Calculated properties

crystal & space group & system & theory & electronic density of states near the Fermi level (within about 0.2 eV) [states/eV per atom] \\
\hline
BaLaPd2P2 & P-3m1 & at 3 GPa & r2SCAN+SOC & 0.246 \\